Simulation summary

1. Ag2MnCrF7 in Imma, No. 74: DFT-r2SCAN largest spin moment on one atom 4.590 μB